First-principles data

Formula & Space group & Functional & Shear modulus [GPa] & Young's modulus [GPa] \\
\hline
BaAl2Ge2 & P-3m1 & r²SCAN & 39 & 96 \\
MgAlH5 & C2221 & r²SCAN & 38 & 91 \\